formula  case  method  remark  segregation energy from substitutional solution in bulk ruthenium (negative when the solute is bound) [eV]
Sn at the Σ13 (31-40)[0001] symmetric tilt grain boundary in hcp Ru  substituting for Ru 0.9 Å from the boundary plane, one solute atom per 0.83 nm²  r2SCAN  this method missed its lab check  -0.87